Calculated properties

The etch step *GaF + *N + HF(g) + H2O(g) → *GaF-F + *N-H + H2O(g), where F is shared with Ga (HF splitting its H-F bond over GaF and N, with H2O as the proton's relay) on GaN(0001) with F at three quarters of a monolayer relative to the top Ga layer (at a site where one N atom starts bonded to Ga at 1.95, Ga at 1.97, Ga at 1.98, Ga at 1.99 Å, 1.05 nm² cell) was studied in r2SCAN+rVV10 (remark: other bonds change too; the polar slab has an unscreened field; the saddle covers only a later part of the step), where its Bader charge on the reacting N atom in the transition state equals -1.64 e, its Bader charge on the reacting Ga atom in the transition state equals 1.74 e, its Bader charge on the reacting F atom in the transition state equals -0.75 e and its Bader charge on the reacting O atom in the transition state equals -1.26 e.